Computed values

compound  space group  method  magnetic moment per atom [μB/atom]
YFe2Co3  P6/mmm  DFT (r2SCAN)  1.6